PET-OMAD-S (machine-learned potential) run on trigonal potassium hexahydridosilicate, (11-20) surface plane, 7.9 Å slab finished: surface energy σ = 0.42 J/m^2